Calculated properties

HISS gives cubic Mn4Be3Si3O12Se (P-43n) (remark: not the ground state) a computed band gap of 4.75 eV.
PBEsol gives a (010)-oriented surface of monoclinic InCu2Se2S (Cc) (5.9 Å thick) a surface energy of 0.54 J/m².